Calculated properties

Q: What does ωB97M-V/SMD//B3LYP-D4 give for the first TS in the Ti-O bond-breaking reaction of HF2⁻(aq) with the TiO2 model cluster Ti(OH)2F-OTi(OH)3 (3 further explicit waters, etchant at 1 mol/L, a path on which the metal first binds the new group; at this point: Ti-F forms)?
A: The WBI of the Ti–O bond to the leaving group is 1.14, the charge of the central Ti in Knizia's intrinsic atomic orbital scheme is 1.52 e, the partial charge on the leaving oxygen from intrinsic atomic orbital analysis is -0.76 e and the Wiberg bond index of the forming Ti–F bond is 0.06.

Task: estimate the ωB97M-V/SMD//B3LYP-D4 result for the second transition state of Ti-O bond breaking during aqueous etching of TiO2 with NH3 (modeled by the Ti(OH)3-OTi(OH)3 cluster) (3 further explicit waters, etchant at 1 mol/L, a path on which the metal first binds the new group; at this point: Ti-O breaks).
Answer: WBI of the Ti–O bond to the leaving group 0.05, charge of the central Ti in Knizia's intrinsic atomic orbital scheme 1.38 e and partial charge on the leaving oxygen from intrinsic atomic orbital analysis -0.72 e